Computed values

Task: estimate the DFT-HSE06 result for the (010) surface of Mg2CdZnSe4 (Cm) (6.3 Å film).
Answer: theoretical band gap 3.24 eV

Q: What does GAM give for Ni2BaP2O8 (R-3)?
A: The net moment is 0.31 μB/atom.

Q: What does M06-SX give for the neutral Te self-interstitial (Te_i) in Hf3S2Se3Te (Cm) (27-atom host supercell)?
A: The theoretical widest gap near the Fermi level is 1.215 eV and the theoretical gap between filled and empty levels is 1.215 eV.

Q: What does DFT (LDA) give for a (001) slab of PtCo2 (around 11 Å in thickness)?
A: The work function is 5.44 eV.